Simulation summary

Ge-I, Ti in an interstitial position (Ti_{i}), at the measured lattice, charge +2, spin 1, about C3v symmetry, nucleus: Ge with 4 Ge at 2.44 to 2.45 Å, 5.02 Å from the atom with the most spin, mean of 3 alike / HSE06 (remark: the isotropic part lacks core polarization) / isotropic ⁷³Ge hyperfine coupling a -7.21 MHz / axial ⁷³Ge hyperfine coupling b (A∥ = a + 2b) -0.16 MHz